| Formula | Space group | Case | Functional | Remark | Result | expt. |
|---|---|---|---|---|---|---|
| CdIn₂As₂Te(112̄0) | P3m1 | - | r2SCAN+rVV10 | - | surface formation energy 0.6 J m⁻² | - |
| NaBa₂Sm₃Ag₂O₁₀ | Amm2 | - | DFT-HSE06 | 4f levels left out | calculated minimum direct band gap 2.24 eV; calculated band gap including spin-orbit coupling 2.24 eV | - |
| Si₂C₂H(0001) | P3̄m1 | - | r2SCAN+rVV10 | - | surface formation energy 0.1 J m⁻² | - |
| Ti₂NbN₄(021) | Cmmm | - | DFT-PBEsol | - | surface formation energy 1.3 J m⁻² | - |
| Zn2Fe3RhO8 | Cm | - | r2SCAN+U | - | magnetic moment 0.4 Bohr magnetons per atom | - |
| Zr8O2N7 | P3m1 | - | DFT-r2SCAN | - | mean atomic volume 12 Å3/atom | - |
| Nd₃AsSe₃ | P2₁3 | - | a search for surface states (r2SCAN+rVV10) | may differ on a face or cut of like energy; 4f levels left out | calculated extent of unoccupied surface states into the band gap 0.00 eV; calculated extent of occupied surface states into the band gap 0.00 eV; calculated combined extension of occupied and unoccupied surface states into the gap 0.00 eV | - |
| zirconium diarsenide (ZrAs₂) | P3̄m1 | - | DFT-r2SCAN | - | magnetic moment 0.0 Bohr magnetons per atom | - |
| Co₃NiIr₂ | C2/m | - | DFT-r2SCAN | - | mass per unit volume 14.11 g/cm3; formation energy ΔE_cp relative to the most competing phases 33 meV per atom; cohesive energy (E_coh) 5.51 eV atom⁻¹; density of states at the Fermi level 0.85 per eV per atom | - |
| LaTi3NbN5 | Cmc21 | - | DFT-r2SCAN | - | formation energy per atom -1.5 eV atom⁻¹ | - |
| LiGdHg₂₂Cd₈S₃₂ | P1 | - | DFT-HSE06 | - | calculated band gap 1.1 eV | - |
| Nb2PtS6 | P-3m1 | - | DFT-r2SCAN | the magnetic order is undecided | magnetic moment 0.2 Bohr magnetons per atom | - |
| Mn₂Co₃Ga | Cmmm | - | DFT-r2SCAN | - | mass per unit volume 8.36 g/cm3; formation energy ΔE_cp relative to the most competing phases 45 meV per atom; cohesive energy (E_coh) 4.08 eV atom⁻¹; density of states at the Fermi level 0.43 per eV per atom | - |
| ZnSnN2 | P-4m2 | - | DFT-HSE06 | - | calculated band gap 1.1 eV | - |
| NiAs-type molybdenum mononitride(101̄2) | P6₃/mmc | - | DFT-r2SCAN | - | electron work function 3.8 eV | MoN (phase not stated): work function 5.33 eV (capacitor top electrode material) |
| BaBe₂WN₄ | P31c | - | DFT-r2SCAN | - | mass per unit volume 5.94 g/cm3; formation energy ΔE_cp relative to the most competing phases -31 meV per atom; cohesive energy (E_coh) 5.65 eV atom⁻¹ | - |
| PbBiAlTiO₆ | P4₂/m | - | DFT-PBEsol | - | modulus of rigidity 45 GPa; Young's modulus 112 GPa | - |
| Ca₅Sn₂As₆ | Pbam | elements: metals | DFT-r2SCAN | - | lowest antisite pair formation energy 2.02 eV | - |
| half-Heusler ZrCoSb | - | - | r2SCAN+rVV10 | - | modulus of rigidity 88 GPa; Young's modulus 221 GPa | Young's modulus 207 GPa (half-Heusler, polycrystal, PEM) |
| SrHf(AsO₄)₂ | C2/m | - | DFT-HSE06 | - | calculated minimum direct band gap 5.90 eV; calculated band gap including spin-orbit coupling 5.87 eV | - |
| monoclinic InGaO₃ | - | - | r2SCAN, with faces that a learned potential relaxed and DFT didn't | - | energy of formation of a 5 nm nanocrystal based on surface slabs optimised with an ML potential instead of DFT -1.846 eV atom⁻¹ | - |
| Pd₂Bi | I4/mmm | - | DFT-r2SCAN | - | formation energy per atom -0.2 eV atom⁻¹ | - |
| Hf₅PdGe₂ | Cmcm | - | DFT-r2SCAN | - | mass per unit volume 12.40 g/cm3; formation energy ΔE_cp relative to the most competing phases 104 meV per atom; cohesive energy (E_coh) 6.06 eV atom⁻¹; density of states at the Fermi level 0.63 per eV per atom | - |
| ZrCuSn(101̄2) | P6₃/mmc | - | DFT-r2SCAN | - | electron work function 4.2 eV | - |
| Sc₂HfN₃(001) | Immm | - | DFT-r2SCAN | - | surface formation energy 1.5 J m⁻² | - |
| monoclinic yttrium nickelate perovskite | - | - | r2SCAN+U | - | formation energy per atom -2.5 eV atom⁻¹ | - |
| CoNiAlSi₂(011̄1) | P3m1 | - | DFT-r2SCAN | on the Si side of (01−11), next to Co | ΔE‡_diss(H₂*, r²SCAN) 0.25 eV; r²SCAN transition state energy for dissociative chemisorption of H₂ -0.10 eV | - |
| Fe5Co2Ga | P4/mmm | - | DFT-r2SCAN | the magnetic order is undecided | magnetic moment 2.1 Bohr magnetons per atom | - |
| potassium zirconate (K₂ZrO₃) | C2/m | - | DFT-r2SCAN | - | modulus of rigidity 45 GPa; Young's modulus 115 GPa | - |
| Re₅RuN₂ | P2/m | - | DFT-r2SCAN | - | magnetic moment 0.0 Bohr magnetons per atom | - |
| LaNiO3 | R-3c | - | DFT-r2SCAN | - | maximum magnetic moment on an individual atom 0.98 Bohr magnetons; net magnetization 0.21 T; abs((N_↑ − N_↓)/(N_↑ + N_↓)) at E_F 100 %; energy of the lowest non-ferromagnetic order relative to the ferromagnetic state 13 meV per magnetic atom | - |
| K3Mn2F7 | I4/mmm | - | r2SCAN+rVV10 | - | maximum magnetic moment on an individual atom 4.18 Bohr magnetons; net magnetization 0.00 T; energy of the lowest non-ferromagnetic order relative to the ferromagnetic state -47.9 meV per magnetic atom | - |